First-principles data

Q: What does GGA-PBEsol give for the (10-10) Mg3Y3IrPt2 surface (P-62m, no. 189) (t_film = 6.3 Å)?
A: The surface energy per unit area is 1.30 J m⁻².

Q: What does GGA-PBEsol give for the (11-20) Eu2H3Br surface (P-3m1, no. 164) (t_film = 7.9 Å)?
A: The surface energy per unit area is 0.63 J m⁻².

Q: What does LDA give for the (010) Pb3CdSSe3 surface (Cm, no. 8) (t_film = 8.4 Å) (remark: doubtful: it includes the strain energy of another functional's geometry)?
A: The surface energy per unit area is 0.43 J m⁻².

Task: estimate the r²SCAN result for the (101) CaRuB surface (P4/nmm, no. 129) (t_film = 10.6 Å).
Answer: surface energy per unit area 1.24 J m⁻²